Simulation summary

Calculations on a (100)-oriented ScTe4 surface (space group P4/mcc, #124) (12.6 Å slab) with HISS+SOC yield an ionization potential of 5.65 eV.
With r2SCAN+D3(BJ), we obtain for the (001) surface of Ba2Si (space group Pnma) (14.9 Å film) an ionization potential of 2.01 eV.
With DFT (LDA), we obtain for a (010)-oriented CuSnBiTe3 surface (space group P2_1/m, #11) (8.5 Å slab) an ionization potential of 5.05 eV.
With HISS, we obtain for the (100) surface of Pb3O4 (space group Pbam) (13.6 Å film) an ionization potential of 6.99 eV.
Calculations on the (010) surface of Sc2MnNiO6 (space group P21/c) (10.7 Å film) with hybrid DFT (HSE06) (remark: not the ground state) yield an ionization potential of 6.89 eV.
With MGGAC, we obtain for an ultrathin sheet of HfP2O6F2 (space group P-3m1, #164) (1-layer) an ionization potential of 8.70 eV.
With OFR2, we obtain for a sheet of As (space group P-3m1) (2 layers) an ionization potential of 5.07 eV.
With HSE06+D3, we obtain for an ultrathin sheet of As2O3 (space group P2_1, #4) (1-layer) an ionization potential of 6.83 eV.
With HSEsol+SOC, we obtain for a (11-20)-oriented SrNiH6 surface (space group R-3m, #166) (4.7 Å slab) an ionization potential of 6.43 eV.
Calculations on a (11-20)-oriented CuH surface (space group P6_3mc, #186) (7.1 Å slab) with DFT (PBEsol) yield an ionization potential of 4.55 eV.
With r2SCAN-L, we obtain for a (010)-oriented KNaPdS2 surface (space group Cmc2_1, #36) (22.0 Å slab) an ionization potential of 3.53 eV.
With r2SCAN+D3(BJ)-ATM, we obtain for the (11-20) surface of RbK5P2 (space group P3m1) (5.7 Å film) an ionization potential of 1.81 eV.
With DFT (PBEsol), we obtain for a (100)-oriented CsK2CdF5 surface (space group Immm, #71) (8.7 Å slab) an ionization potential of 5.82 eV.
Calculations on a sheet of Te2Se (space group R3m) (1 layer) with DFT (LDA) (remark: doubtful) yield an ionization potential of 5.78 eV.
Calculations on a (100)-oriented Ag2CdSiS4 surface (space group I-42m, #121) (5.5 Å slab) with DFT (r2SCAN) yield an ionization potential of 6.16 eV.
Calculations on an ultrathin sheet of MgSnO2 (space group Pmm2, #25) (1-layer) with rVV10 (remark: doubtful) yield an ionization potential of 4.80 eV.
With DFT (r2SCAN), we obtain for an ultrathin sheet of Sn2PtS6 an ionization potential of 6.66 eV.
With DFT (PBEsol), we obtain for a (110)-oriented Al2SbBi surface (space group I-42d, #122) (17.7 Å slab) an ionization potential of 4.56 eV.
Calculations on the (010) surface of InAlSe2 (space group P-1) (15.1 Å film) with hybrid DFT (HSE06) yield an ionization potential of 5.33 eV.
With HISS, we obtain for a (101)-oriented MnFe2F8 surface (space group I-42m, #121) (8.7 Å slab) (remark: not the ground state; doubtful: this k-mesh is coarse for a metal) an ionization potential of 10.09 eV.
With hybrid DFT (HSE06), we obtain for a (110)-oriented YTaN2O surface (space group Pnma, #62) (9.2 Å slab) an ionization potential of 6.04 eV.
Calculations on the (11-20) surface of BeCd2ZnS4 (space group R3m) (3.8 Å film) with vdW-DF2 yield an ionization potential of 6.58 eV.
Calculations on an ultrathin sheet of Pd2Se3 with DFT (LDA) yield an ionization potential of 5.00 eV.
With hybrid DFT (HSE06), we obtain for a (010)-oriented CuNbO3 surface (space group P-1, #2) (13.5 Å slab) an ionization potential of 6.04 eV.